Computed values

Task: estimate the a calculation of masses (PBEsol's bands fitted to HSE06's, with spin-orbit coupling) result for bulk Janus 2H-MoSSe.
Answer: assured density-of-states mass of the electrons in HSE06 1.77 mₑ

Task: estimate the a calculation of masses (PBEsol's bands fitted to HSE06's, with spin-orbit coupling) result for HScSe (P$\bar{6}$m2).
Answer: assured density-of-states mass of the electrons in HSE06 1.08 mₑ

Q: What does a calculation of masses (PBEsol's bands fitted to HSE06's, with spin-orbit coupling) give for TlCl (Cmcm)?
A: The assured density-of-states mass of the electrons in HSE06 is 0.56 mₑ.

Q: What does a calculation of masses (PBEsol's bands fitted to HSE06's, with spin-orbit coupling) give for BeLiSb (P6$_{3}$mc)?
A: The assured density-of-states mass of the electrons in HSE06 is 1.38 mₑ.